| Compound | Symmetry | Functional | Remark | Magnetic moment [Bohr magnetons per atom] |
|---|---|---|---|---|
| orthorhombic Ca₂Pd₂Ge | Fdd2, orthorhombic | r2SCAN meta-GGA | - | 0.00 |
| hexagonal TiMn₂ | P6₃/mmc, hexagonal | r2SCAN meta-GGA | - | 0.00 |
| trigonal Mn₃Nb₆O₁₁ | P3̄m1, trigonal | r2SCAN+U | the magnetic order is undecided | 0.00 |
| Eu2AgGa7 | P-4m2 | r2SCAN meta-GGA | the magnetic order is undecided | 0.00 |
| tetragonal NaBeAsO₄ | I4̄, tetragonal | r2SCAN+rVV10 | - | 0.00 |
| monoclinic Ba(ClO₃)₂·H₂O | C2/c, monoclinic | r2SCAN meta-GGA | - | 0.00 |
| monoclinic CaGeN | C2/m, monoclinic | r2SCAN meta-GGA | - | 0.00 |
| B2 ScCd | Pm-3m | r2SCAN meta-GGA | - | 0.00 |